crystal  case  functional  remark  result
Sb_2/m-HfO2(-111) with 2.3 terminal OH/nm² and 2.3 bridging OH/nm²  lowest heaped or upright form  r2SCAN+rVV10  -  minimum intra-cluster Sb-Sb bond length 2.53 Å; shortest adsorbate–O(surface) distance 2.28 Å; cluster net charge from Bader analysis 0.04 e; Σm_Hirshfeld over the cluster atoms (spin only) 0.0 μ_B; adhesion energy relative to the free cluster frozen in its supported geometry (positive = bound) 0.61 eV
2-atom Sb cluster on clean TiSi2(001) in the C54 structure  lowest form found, including any reaction with the surface  r2SCAN+rVV10  it reacts with the surface, and a lower structure may well be missing; the thin slab distorts; the surface is metastable, as it has a lower form  minimum intra-cluster Sb-Sb bond length 3.30 Å; shortest adsorbate–Si(surface) distance 2.57 Å; cluster net charge from Bader analysis -0.76 e; Σm_Hirshfeld over the cluster atoms (spin only) 0.0 μ_B; adhesion energy relative to the free cluster frozen in its supported geometry (positive = bound) 6.07 eV